First-principles data

Calculations on HfZrTa4Mo2C6 in Pm, no. 6 with r2SCAN yield an enthalpy of formation of -0.60 eV per atom.

With SevenNet-l3i5 (machine-learned potential), we obtain for SrMg2Ti2O7 in Cm an enthalpy of formation of -2.87 eV per atom.

Calculations on orthorhombic perovskite ScVO3 with GAM (remark: doubtful: it includes the strain energy of another functional's geometry) yield an enthalpy of formation of -2.40 eV per atom.

With PBEsol, we obtain for IrGa2O6 in Pnnm, no. 58 an enthalpy of formation of -1.29 eV per atom.

Calculations on FePd4Co2Pt2 in C2/m, no. 12 with MACE-MPA-0 (machine-learned potential) yield an enthalpy of formation of -0.03 eV per atom.

With HSE06, we obtain for FrVTe2 in C2/c, no. 15 an enthalpy of formation of -0.89 eV per atom.

With PBEsol, we obtain for WSi3O8 in Immm, no. 71 an enthalpy of formation of -2.41 eV per atom.

With vdW-DF3-opt1, we obtain for Ba2PdGe in R3m (remark: doubtful: it includes the strain energy of another functional's geometry) an enthalpy of formation of -0.62 eV per atom.

Calculations on ZrMo2SiC4 in P3m1 with r2SCAN yield an enthalpy of formation of 0.02 eV per atom.

Calculations on InGa6PN3Sb3 in Cm, no. 8 with PET-OMat-S (machine-learned potential) yield an enthalpy of formation of 0.00 eV per atom.

With PBEsol, we obtain for ordered Mg0.8Zn0.2Rh in P4/mmm, no. 123 an enthalpy of formation of -0.38 eV per atom.

Calculations on Ni6Au2Sn9Pb3 in Pm, no. 6 with r2SCAN yield an enthalpy of formation of -0.09 eV per atom.

With MS-B86bl, we obtain for Pt2AuGa2 in P4/mbm, no. 127 (remark: doubtful: it includes the strain energy of another functional's geometry) an enthalpy of formation of -0.51 eV per atom.

Calculations on ordered ScSe0.8S0.2 in Immm, no. 71 with PBEsol yield an enthalpy of formation of -1.74 eV per atom.

Experiment gives NbO2 (I41/a) a formation enthalpy of -795.7 kJ/mol (298 K). Calculations on NbO2 in Pnma with r2SCAN yield an enthalpy of formation of -2.62 eV per atom.

Calculations on Y3PtIn5 in P-62m with LDA (remark: doubtful: it includes the strain energy of another functional's geometry) yield an enthalpy of formation of -0.73 eV per atom.

Calculations on VMoSi in P-62m, no. 189 with BLYP (remark: doubtful: it includes the strain energy of another functional's geometry) yield an enthalpy of formation of -0.18 eV per atom.

With r2SCAN, we obtain for TaW3Al12 in Immm, no. 71 an enthalpy of formation of -0.20 eV per atom.

Calculations on Ga8S8Te3Se in Pmm2, no. 25 with PBEsol yield an enthalpy of formation of -0.59 eV per atom.

With HSE06, we obtain for Ir3Rh2 in I4/mmm, no. 139 (remark: doubtful: it includes the strain energy of another functional's geometry) an enthalpy of formation of -0.01 eV per atom.

With rMS-RPBEl, we obtain for In3Al2N2P3 in R3m, no. 160 (remark: doubtful: it includes the strain energy of another functional's geometry) an enthalpy of formation of -0.17 eV per atom.

Calculations on Hf2Nb3C2N3 in C2/m, no. 12 with r2SCAN+SOC (remark: doubtful: it includes the strain energy of another functional's geometry) yield an enthalpy of formation of -1.24 eV per atom.

With SevenNet-l3i5 (machine-learned potential), we obtain for Cu4AlGa3O8 in C2/m, no. 12 an enthalpy of formation of -1.51 eV per atom.

Calculations on ScZr4N4 in I4/m, no. 87 with r2SCAN+SOC (remark: doubtful: it includes the strain energy of another functional's geometry) yield an enthalpy of formation of -1.80 eV per atom.